Calculated properties

r2SCAN+rVV10 predicts that one Nb atom on suspended single-layer 1H-MoS2 with a vacancy cluster of one Mo plus three nearest-neighbour S atoms, cut from the top face (at the site where it settles coming from above) has a QB(Nb) of 1.33 e, a Hirshfeld magnetic moment of Nb of 0.18 Bohr magnetons, a N↑ − N↓ of 1 Bohr magnetons, a shortest Nb-S distance of 2.41 Å and a shortest Nb-Mo distance of 2.69 Å.